HSE06 predicts that FeTeS in P2/m has a computed band-gap energy of 0.00 eV. r2SCAN+D4 predicts that the neutral point defect Va_{Ba} in tetragonal Al₄AuBa₂In₃ in P4̄m2 (30-atom cell) has a DOS near E_F (about ±0.4 eV) of 0.380 states/eV per atom. GGA-PBEsol predicts that a (1 1 0) slab of tetragonal FeMn₄Ta₅ in P4/mmm (6.4 Å film) has a surface energy σ of 3.10 J m-2. rVV10 gives a sheet of Mn2NiO8 in P-3 (2 layers) a net magnetization of 0.18 μ_B/atom.